Calculated properties

HoS (100) (Fm-3m)/Ga2O3 (100) (C2/m) junction
functional: r2SCAN+rVV10
remark: this method failed a lab check: work of separation
W_sep: 1.05 J/m²

TaRu (101) (P4/mmm)/ZnSb2O6 (100) (P42/mnm) junction
functional: r2SCAN+rVV10
remark: this method failed a lab check: work of separation
W_sep: 4.54 J/m²